compound  space group  method  remark  energy of mixing from CaAlAsO and CaGaAsO in the P63mc structure [meV/atom]
GaAl$_3$Ca$_4$As$_4$O$_4$  Cm  DFT-LDA  doubtful: it includes the strain energy of another functional's geometry  0.739
GaAlCa$_2$As$_2$O$_2$  Cm  DFT-LDA  doubtful: it includes the strain energy of another functional's geometry  0.876